DFT results

K2CuGaP2 (space group Pmmn, orthorhombic) by r2SCAN+rVV10 → density 3.26 g/cm³, energy above competing phases -1 meV/atom, cohesive energy 3.19 eV/atom
LiAuS2 (space group Cm, monoclinic) by PBE → density 5.08 g/cm³, energy above competing phases 65 meV/atom, cohesive energy 3.19 eV/atom